Calculations on a C atom (in C5H13O2Si; bonded to 2 H and 2 C) of the adsorbed product of the step O-H* + Si(nPr)(OMe)3 → O-Si(nPr)(OMe)2* + MeOH on OH-terminated amorphous SiO2 (4.1 OH nm⁻²) (surface coverage 0.69 nm⁻²) with r2SCAN+rVV10 (remark: one small patch, and a learned potential made the glass; the surface is metastable, as it has a lower form; the product may have lower forms) yield a C–H bond length of 1.09 Å, a shortest C–C bond length of 1.52 Å, a maximum bond distance r_max(C–C) of 1.54 Å and a height relative to the topmost heavy atom of the surface before adsorption of 2.6 Å.